When Lu4SiGe3O14 (R-3m) is calculated with r2SCAN+D3(BJ), the electron band mass is 0.36 m_e.